Formula & Symmetry & Method & Remark & Bulk modulus [GPa] \\
\hline
HfTi5Ga6 & Immm, no. 71 & DFT-PBEsol & - & 127 \\
Cs2MgSi & Cmcm, no. 63 & BEEF-vdW & - & 11 \\
Zr4Zn6Al3Sn3 & Fmmm, no. 69 & SevenNet-l3i5 (machine-learned potential) & - & 85 \\
TlCdF2Cl & P4mm, no. 99 & rVV10 & - & 42 \\
Au8Cu6InGa & Cmmm, no. 65 & SevenNet-l3i5 (machine-learned potential) & doubtful: it relaxed to a cell whose proportions differ from the given one's by over 8% & 124 \\
LaPdIn4 & Cmcm & DFT-PBEsol & - & 74 \\
La7Ac & Fm-3m, no. 225 & DFT-PBEsol & - & 28 \\
BaIrP & Cmce, no. 64 & DFT-PBEsol & - & 90 \\
Sc6In2N & Fm-3m, no. 225 & DFT-PBEsol & - & 81 \\
Sc2Cu4Al5Ga & Cmmm, no. 65 & PET-OMat-S (machine-learned potential) & - & 98 \\
CdHg3ZnTe5 & R3m, no. 160 & PET-OMat-S (machine-learned potential) & - & 33 \\
CoRh3Te4Br4 & R3m, no. 160 & r²SCAN+rVV10 & - & 34 \\
Pt4PdAu & P4/mmm, no. 123 & PET-MAD-S 1.6 (machine-learned potential) & - & 191 \\
Ba3Sr5Ca2Zn2 & Imm2 & DFT-PBEsol & - & 15 \\
AlIn5Sb6 & P31m, no. 157 & DFT-PBEsol & - & 43 \\
Nb8Sn & I4/mmm, no. 139 & PET-OMat-S (machine-learned potential) & - & 156 \\